Simulation summary

Calculations on CoGe2Y [Cmcm] (r2SCAN-relaxed structure, c < a < b) with r²SCAN + SOC + Boltzmann transport with a constant mean free path (remark: the same calculation in r2SCAN missed its lab check; so anisotropic that a polycrystal's value can lie far from the mean) yield an apparent carrier concentration from the magnitude of the mean Hall coefficient at 295 K of 3.81 ×10²² cm⁻³ and a Hall mobility μH at 295 K per nanometer of mean free path of 1.20 cm² V⁻¹ s⁻¹. With r²SCAN + SOC + Boltzmann transport with a constant mean free path, we obtain for NaBi [P4/mmm] (r2SCAN structure) (remark: the same calculation in r2SCAN missed its lab check; without dispersion, so weakly bound layers or chains may lie too far apart; the lattice has imaginary phonons at 295 K in one or more functionals; so anisotropic that a polycrystal's value can lie far from the mean) an apparent carrier concentration from the magnitude of the mean Hall coefficient at 295 K of 2.59 ×10²² cm⁻³ and a Hall mobility μH at 295 K per nanometer of mean free path of 1.40 cm² V⁻¹ s⁻¹. Calculations on AsPb2Pd3 [Cmc21] (r²SCAN geometry, cell setting with c < b < a) with r²SCAN + Boltzmann transport with a constant mean free path (remark: this method missed its lab check) yield an apparent carrier concentration from the magnitude of the mean Hall coefficient at 295 K of 1.77 ×10²² cm⁻³ and a Hall mobility μH at 295 K per nanometer of mean free path of 1.46 cm² V⁻¹ s⁻¹. Calculations on CuTi2 [I4/mmm] (r2SCAN-optimized geometry) with HSE06 + Boltzmann transport with a constant mean free path (remark: the same calculation in r2SCAN missed its lab check) yield an apparent carrier concentration from the magnitude of the mean Hall coefficient at 295 K of 1.35 ×10²² cm⁻³ and a Hall mobility μH at 295 K per nanometer of mean free path of 2.55 cm² V⁻¹ s⁻¹.